DFT results

When the electron-induced dipolar dissociation of gaseous SnF(OH)₃ into F⁻ and Sn(OH)₃⁺ is calculated with CCSD(T)//ωB97X-D3(BJ) (remark: not checked against measurements), the thermodynamic energy threshold E_thr at 0 K is 9.61 eV.
We ran r²SCAN-D4//ωB97X-D3(BJ) on the gas-phase dissociative electron attachment e⁻ + SbH2F → SbHF⁻ + H (remark: not checked against measurements) and found that its thermodynamic energy threshold E_thr at 0 K is 1.37 eV.
We ran B2GP-PLYP-D3(BJ)//ωB97X-D3(BJ) on the gas-phase DEA reaction HfF₄(AsH₃) + e⁻ → HfF₃(AsH₃) + F⁻ (remark: not checked against measurements) and found that its thermodynamic energy threshold E_thr at 0 K is 3.65 eV.
When the gas-phase dissociative ionization e⁻ + SiMe3F → SiMe2F⁺ + CH3 + 2 e⁻ is calculated with CCSD(T)//ωB97X-D3(BJ) (remark: not checked against measurements), the thermodynamic energy threshold E_thr at 0 K is 10.83 eV.
When the electron-induced fragmentation of a free Mo(OAc)₃ molecule into Mo(OAc)₂ + OAc⁺ + 2e⁻ with the ion in a rearranged structure is calculated with PBE0-D3(BJ)//ωB97X-D3(BJ) (remark: not checked against measurements), the thermodynamic energy threshold E_thr at 0 K is 11.84 eV.
We ran ωB97M-V//ωB97X-D3(BJ) on H atom elimination from AsH₂ upon gas-phase electron capture to leave the AsH⁻ anion (remark: not checked against measurements) and found that its thermodynamic energy threshold E_thr at 0 K is 1.89 eV.
When the gas-phase dissociative ionization e⁻ + NbOF2 → NbF2⁺ + O + 2 e⁻ is calculated with B2GP-PLYP-D3(BJ)//ωB97X-D3(BJ) (remark: not checked against measurements), the thermodynamic energy threshold E_thr at 0 K is 15.47 eV.
We ran r²SCAN-D4//ωB97X-D3(BJ) on the gas-phase dissociative ionization e⁻ + ZrCl(OEt) → ZrCl⁺ + OEt + 2 e⁻ (remark: not checked against measurements; a ground state's spin is unsure; a structure keeps a stray imaginary mode) and found that its thermodynamic energy threshold E_thr at 0 K is 11.64 eV.
We ran PBE0-D3(BJ)//ωB97X-D3(BJ) on the gas-phase dissociative ionization e⁻ + TeOF3 → TeOF2 + F⁺ + 2 e⁻ (remark: not checked against measurements) and found that its thermodynamic energy threshold E_thr at 0 K is 19.34 eV.
When the gas-phase dissociative electron attachment e⁻ + BHEt → BH⁻ + C2H5 is calculated with PBE0-D3(BJ)//ωB97X-D3(BJ) (remark: not checked against measurements), the thermodynamic energy threshold E_thr at 0 K is 3.32 eV.
When the gas-phase dissociative ionization e⁻ + TeCl(NH2) → TeCl⁺ + NH2 + 2 e⁻ is calculated with B2GP-PLYP-D3(BJ)//ωB97X-D3(BJ) (remark: not checked against measurements), the thermodynamic energy threshold E_thr at 0 K is 11.13 eV.
When the OH⁻ + Rh(OH)₂ fragmentation channel in DEA to gaseous Rh(OH)₃ is calculated with r²SCAN-D4//ωB97X-D3(BJ) (remark: not checked against measurements), the thermodynamic energy threshold E_thr at 0 K is 1.47 eV.
We ran PBE0-D3(BJ)//ωB97X-D3(BJ) on the gas-phase dissociative ionization e⁻ + RuCl3(NH2) → RuCl3⁺ + NH2 + 2 e⁻ (remark: not checked against measurements) and found that its thermodynamic energy threshold E_thr at 0 K is 11.88 eV.
When the gas-phase dissociative ionization e⁻ + AlF3 → AlF2⁺ + F + 2 e⁻ is calculated with PBE0-D3(BJ)//ωB97X-D3(BJ) (remark: not checked against measurements), the thermodynamic energy threshold E_thr at 0 K is 15.16 eV.
We ran ωB97M-V//ωB97X-D3(BJ) on the gas-phase dissociative ionization e⁻ + Si(OtBu) → Si + OtBu⁺ (rearranged) + 2 e⁻ (remark: not checked against measurements) and found that its thermodynamic energy threshold E_thr at 0 K is 10.45 eV.
When the gas-phase dissociative electron attachment e⁻ + HfCp2Me → HfCp2 + CH3⁻ is calculated with r²SCAN-D4//ωB97X-D3(BJ) (remark: not checked against measurements; a ground state's spin is unsure), the thermodynamic energy threshold E_thr at 0 K is 3.12 eV.
We ran PBE0-D3(BJ)//ωB97X-D3(BJ) on the gas-phase dissociative ionization e⁻ + WCpH → WH + Cp⁺ + 2 e⁻ (remark: not checked against measurements) and found that its thermodynamic energy threshold E_thr at 0 K is 12.23 eV.
When the gas-phase dissociative ionization e⁻ + AlHPh → AlPh + H⁺ + 2 e⁻ is calculated with CCSD(T)//ωB97X-D3(BJ) (remark: not checked against measurements), the thermodynamic energy threshold E_thr at 0 K is 15.55 eV.
When the gas-phase dissociative electron attachment e⁻ + CF3C≡CH → CF3 + C2H⁻ (parent molecule: 3,3,3-trifluoropropyne) is calculated with r²SCAN-D4//ωB97X-D3(BJ) (remark: not checked against measurements), the thermodynamic energy threshold E_thr at 0 K is 2.23 eV.
When the gas-phase ion-pair formation e⁻ + Mg(OH)(OEt) → Mg(OEt)⁺ + OH⁻ + e⁻ is calculated with r²SCAN-D4//ωB97X-D3(BJ) (remark: not checked against measurements), the thermodynamic energy threshold E_thr at 0 K is 10.16 eV.
When the gas-phase dissociative electron attachment e⁻ + WF4(OH) → WF3(OH)⁻ + F is calculated with B2GP-PLYP-D3(BJ)//ωB97X-D3(BJ) (remark: not checked against measurements), the thermodynamic energy threshold E_thr at 0 K is 3.32 eV.
When the gas-phase dissociative electron attachment e⁻ + GaMe3(CO) → GaMe2(CO) + CH3⁻ is calculated with ωB97M-V//ωB97X-D3(BJ) (remark: not checked against measurements), the thermodynamic energy threshold E_thr at 0 K is 3.01 eV.
When the gas-phase dissociative ionization e⁻ + MoFCl4 → MoFCl3⁺ + Cl + 2 e⁻ is calculated with ωB97M-V//ωB97X-D3(BJ) (remark: not checked against measurements), the thermodynamic energy threshold E_thr at 0 K is 11.04 eV.
When the gas-phase ion-pair formation e⁻ + ZnMe(CF3) → Zn(CF3)⁻ + CH3⁺ + e⁻ is calculated with r²SCAN-D4//ωB97X-D3(BJ) (remark: not checked against measurements), the thermodynamic energy threshold E_thr at 0 K is 11.47 eV.
When the gas-phase dissociative electron attachment e⁻ + HfF(OH)3 → HfF(OH)2 + OH⁻ is calculated with r²SCAN-D4//ωB97X-D3(BJ) (remark: not checked against measurements), the thermodynamic energy threshold E_thr at 0 K is 3.94 eV.
We ran CCSD(T)//ωB97X-D3(BJ) on the gas-phase DEA reaction SeO₂Cl₂ + e⁻ → SeOCl₂ + O⁻ (remark: not checked against measurements) and found that its thermodynamic energy threshold E_thr at 0 K is 0.90 eV.
We ran CCSD(T)//ωB97X-D3(BJ) on the gas-phase dissociative ionization e⁻ + ZrCpCl → ZrCl + Cp⁺ + 2 e⁻ (remark: not checked against measurements; a ground state's spin is unsure) and found that its thermodynamic energy threshold E_thr at 0 K is 13.61 eV.
When dissociative electron ionisation of an isolated WO₂Br molecule giving neutral WO₂, Br⁺ and 2 outgoing electrons is calculated with ωB97M-V//ωB97X-D3(BJ) (remark: not checked against measurements; spin-contaminated), the thermodynamic energy threshold E_thr at 0 K is 15.83 eV.
When dissociative electron ionisation of an isolated MoOF₂ molecule giving neutral MoOF, F⁺ and 2 outgoing electrons is calculated with B2GP-PLYP-D3(BJ)//ωB97X-D3(BJ) (remark: not checked against measurements), the thermodynamic energy threshold E_thr at 0 K is 22.91 eV.
When the gas-phase dissociative ionization e⁻ + GaHMeCl → GaHCl⁺ + CH3 + 2 e⁻ is calculated with ωB97M-V//ωB97X-D3(BJ) (remark: not checked against measurements), the thermodynamic energy threshold E_thr at 0 K is 10.70 eV.
We ran CCSD(T)//ωB97X-D3(BJ) on the gas-phase ion-pair formation e⁻ + nPrCOOH → CH2C(O)OH⁻ + C2H5⁺ + e⁻ (parent molecule: butyric acid) (remark: not checked against measurements) and found that its thermodynamic energy threshold E_thr at 0 K is 9.97 eV.
When the gas-phase ion-pair formation e⁻ + GaBr2 → GaBr⁺ + Br⁻ + e⁻ is calculated with CCSD(T)//ωB97X-D3(BJ) (remark: not checked against measurements), the thermodynamic energy threshold E_thr at 0 K is 7.84 eV.